{"compound": "4H-SiC", "system": "(Vac_C + B_Si) complex, on the hexagonal site of C and the quasi-cubic site of Si, magnetic moment 0 μB at charge +1 and 1 μB at charge 0, metastable configuration at charge +1", "method": "DD-r2SCAN", "(+/0) charge transition level above the VBM [eV]": 2.20, "(+/0) charge transition level below the CBM [eV]": 1.30}
{"compound": "8-formula-unit SrZrO3 perovskite supercell with 4 Ba substituted for Sr", "system": "one quasi-random cell, stress-free, space group Pmm2, pseudocubic axes a ≤ b ≤ c, single domain at 0 K and fixed strain", "method": "LDA", "remark": "the same calculation in r2SCAN+rVV10 missed its lab check; a very soft mode makes the permittivity uncertain along one axis; its symmetry isn't settled", "mean static dielectric constant ε_0": 57.4, "a-axis static dielectric constant": 82.1, "static permittivity ε_b": 47.5, "zero-frequency relative permittivity for E ∥ c": 42.6}